DFT results

With r²SCAN+rVV10, we obtain for Cs2LiBiBr6 (space group #225) a highest NQR line (Br) of 85.2 MHz. With DFT-r2SCAN, we obtain for K2UTiO6 (space group #225) a highest NQR line (O) of 0.527 MHz. Calculations on BaLaMnH6 (space group #216) with DFT-r2SCAN yield a highest NQR line (H) of 0.034 MHz. With DFT-r2SCAN, we obtain for Ba2ThIrO6 (space group Fm-3m) a highest NQR line (O) of 1.03 MHz. With DFT-r2SCAN, we obtain for Ac2GaAlO6 (space group Fm-3m) a highest NQR line (O) of 0.858 MHz. With r²SCAN+U, we obtain for Sr2ZnFeO6 (space group #225) a highest NQR line (O) of 1.90 MHz. With DFT-r2SCAN, we obtain for double perovskite Ba2HoSbO6 a highest NQR line (O) of 1.22 MHz. With DFT-r2SCAN, we obtain for Sr2CaMoO6 (space group #225) a highest NQR line (O) of 0.269 MHz. Calculations on LiFeCr4O8 (space group F-43m) with r²SCAN+U yield a highest NQR line (Cr) of 2.17 MHz.